First-principles data

PbS, (110) film, about 8 Å thick, with Zn for the outermost Pb by LDA -> electron affinity 5.43 eV
Al5GaSb6 (Cm), (010) surface, 6.6 Å film by r2SCAN -> electron affinity 4.80 eV